Calculated properties

Ta3Ni4 (I4/mmm) was studied in MACE-MPA-0 (machine-learned potential), where its K0 equals 171 GPa.
Within PBEsol+DMFT, TaW₄MoN₆ (P6̄m2) is found to have a largest paramagnetic-state d-shell local moment at long times of 0.112 Bohr magnetons, a max. d-shell μ_inst of 1.732 Bohr magnetons and a m*/m_band of 1.034.
Within DFT-PBEsol, YGe₃O₆H₃ (R3m) is found to have an electron effective mass m* of 0.78 m_0.
C₃H₃BrN₂O₃ (P2₁/m) (+1% biaxial (001) strain at constant perpendicular cell length) was studied in HISS, where its electron effective mass m* equals 4.23 m_0.